DFT results

## gaseous La(OH)2⁻, singlet, anion of: dihydroxolanthanum
PBE0-D3(BJ)//ωB97X-D3(BJ) results
singlet-to-triplet electronic energy change: 0.33 eV

## gaseous MnMe(CO)3, name: tricarbonyl(methyl)manganese
PBE0-D3(BJ)//ωB97X-D3(BJ) results
remark: a ground state's spin is unsure
singlet-to-triplet electronic energy change: -0.04 eV
electronic spin-state splitting (quintet minus singlet): 0.21 eV

## gaseous IrCl3Br⁺, singlet, cation of: bromotrichloroiridium
PBE0-D3(BJ)//ωB97X-D3(BJ) results
singlet-to-triplet electronic energy change: 0.39 eV

## gaseous TaFCl2, name: dichlorofluorotantalum
ωB97M-V//ωB97X-D3(BJ) results
remark: a ground state's spin is unsure; spin-contaminated
singlet-to-triplet electronic energy change: 0.14 eV

## gaseous Rh(C4H6)⁻, singlet, anion of: (butadiene)rhodium
B2GP-PLYP-D3(BJ)//ωB97X-D3(BJ) results
remark: a ground state's spin is unsure
singlet-to-triplet electronic energy change: 0.43 eV

## gaseous HfH2Cl⁻, singlet, anion of: chlorodihydridohafnium
B2GP-PLYP-D3(BJ)//ωB97X-D3(BJ) results
singlet-to-triplet electronic energy change: 0.21 eV

## gaseous MoCp2F⁺, singlet, cation of: bis(cyclopentadienyl)fluoromolybdenum
ωB97M-V//ωB97X-D3(BJ) results
singlet-to-triplet electronic energy change: 0.16 eV

## gaseous WCp(CO)⁻, singlet, anion of: carbonyl(cyclopentadienyl)tungsten
PBE0-D3(BJ)//ωB97X-D3(BJ) results
remark: a ground state's spin is unsure; the ion may have a lower form
singlet-to-triplet electronic energy change: -0.01 eV
electronic spin-state splitting (quintet minus singlet): 0.08 eV

## gaseous NF2⁻, singlet, anion of: nitrogen difluoride
B2GP-PLYP-D3(BJ)//ωB97X-D3(BJ) results
singlet-to-triplet electronic energy change: 0.22 eV

## gaseous TaCl3(NMe2)⁻, singlet, anion of: trichloro(dimethylamido)tantalum
ωB97M-V//ωB97X-D3(BJ) results
remark: a ground state's spin is unsure; spin-contaminated
singlet-to-triplet electronic energy change: 0.04 eV

## gaseous Nb(OEt)4⁻, singlet, anion of: tetraethoxoniobium
ωB97M-V//ωB97X-D3(BJ) results
singlet-to-triplet electronic energy change: 0.53 eV

## gaseous HfMeCl, name: chloro(methyl)hafnium
ωB97M-V//ωB97X-D3(BJ) results
singlet-to-triplet electronic energy change: 0.53 eV

## gaseous LaF2⁻, singlet, anion of: lanthanum difluoride
PBE0-D3(BJ)//ωB97X-D3(BJ) results
remark: the ion may have a lower form
singlet-to-triplet electronic energy change: 0.32 eV

## gaseous MoCl(CO)4⁺, singlet, cation of: tetracarbonylchloromolybdenum
ωB97M-V//ωB97X-D3(BJ) results
remark: a ground state's spin is unsure
singlet-to-triplet electronic energy change: -0.02 eV

## gaseous Pd(OH)⁻, singlet, anion of: hydroxopalladium
B2GP-PLYP-D3(BJ)//ωB97X-D3(BJ) results
singlet-to-triplet electronic energy change: 0.70 eV

## gaseous HfHCl, name: chlorohydridohafnium
B2GP-PLYP-D3(BJ)//ωB97X-D3(BJ) results
singlet-to-triplet electronic energy change: 0.27 eV